compound & space group & functional & L* & a* value & b* & chroma in the CIE L*a*b* colour space \\
\hline
TaW$_5$ & No. 12 & r2SCAN & 79 & 2 & 2 & 3 \\
La2Ag4GaAl3 & P-4m2 & r2SCAN & 79 & -1 & 5 & 5 \\
ZnInP & No. 166 & r2SCAN & 79 & 0.00 & 3 & 3 \\
Y8GeSb4Se3 & R-3m & r2SCAN+rVV10 & 65 & 1 & -1 & 1 \\
Sc$_3$RuAl$_2$ & No. 123 & r2SCAN & 79 & 1 & 3 & 3 \\
In$_4$Ga$_2$Bi & No. 65 & r2SCAN & 93 & -1 & -1 & 1 \\
Y$_3$W$_2$N$_6$ & No. 139 & r2SCAN & 53 & 0.00 & -15 & 15 \\
VWCr2 & P4/mmm & r2SCAN & 81 & -1 & 1 & 2 \\
La6P2NTe3 & C2/m & r2SCAN+rVV10 & 58 & -4 & -3 & 5 \\
Sc5Mg2Cu2In & P4/mbm & r2SCAN & 78 & -2 & 1 & 3 \\
Ti$_4$AlGe$_7$ & No. 119 & r2SCAN & 79 & -1 & 1 & 1 \\
VPt$_6$Sb & No. 123 & r2SCAN & 81 & 0.00 & -1 & 1 \\
Co$_2$Si$_3$P & No. 115 & r2SCAN & 65 & -1 & -4 & 4 \\
SrLaAu4 & Immm & r2SCAN & 78 & -4 & 16 & 17 \\
CaRu$_2$Sb$_3$ & No. 63 & r2SCAN & 74 & -1 & 1 & 1 \\
Y$_2$Rh$_5$Zn$_2$Sb & No. 127 & r2SCAN & 78 & 1 & 8 & 8 \\